Computed values

With DFT-HSE06, we obtain for the MgScGaO₄(11-20) surface (space group R3m) (8.2 Å film) (remark: doubtful: the cells may differ in a second way, such as a distortion that only some of them made, so their differences needn't come from the stated change) a theoretical min. direct gap of 4.599 eV. With HSE06@PBE, we obtain for Y2BiNbO7 (space group Imma) a theoretical bandgap of 3.19 eV. With DFT-PBEsol, we obtain for Ga substituting for Si in tetragonal WSi2 (space group I4/mmm) (1 in 18) (remark: doubtful) a density of states within about 0.4 eV of the Fermi energy of 0.169 states/eV per atom. With DFT-PBE, we obtain for Ba₃SrSc₂Nb₂O₁₂ (space group P4mm) a theoretical bandgap of 0.67 eV. With PET-OMat-S (machine-learned potential), we obtain for the EuTe(001) surface (space group Fm-3m) (12.7 Å film) a specific surface energy of 0.30 J/m2. With WC, we obtain for the (110) surface of SiSe2 (space group I-42d) (6.3 Å film) an electron affinity χ of 4.23 eV. Calculations on LaIn₃ (space group Pm-3m) with DFT-PBE yield a mean atomic volume of 27.7 Å³/atom. With DFT-PBE, we obtain for the L12 MnNi₃(111) surface (4.1 Å film) a net magnetic moment μ of 1.40 μB per atom.